Computed values

## amorphous In-Zn oxide (In:Zn = 1:5), Zn atom (bonded to 4 O at 1.97 to 2.06 Å), defect-free, quenched sample 5
HSE06 on r²SCAN geometries results
remark: such values missed their lab check; a learned potential made the glass
⁶⁷Zn C_Q: -7.8 MHz

## gallium zinc oxide (amorphous, 1 Ga per 5 Zn), Zn atom (bonded to 4 O at 1.96 to 2.01 Å) (the higher in coupling of 2 such), pristine, quenched model 7
r2SCAN results
remark: such values missed their lab check; a learned potential made the glass
⁶⁷Zn C_Q: 19.2 MHz
η_Q: 0.17